Computed values

ordered PbS0.25Te0.75 (P-1) was studied in mBJ (remark: doubtful), where its mean electron mass equals 0.18 m_e. Pt substituting for Rh in IrRhZnAl (F-43m) (1 in 8) was studied in GGA-PBEsol, where its density of states within about 0.4 eV of the Fermi level equals 0.271 states/eV per atom.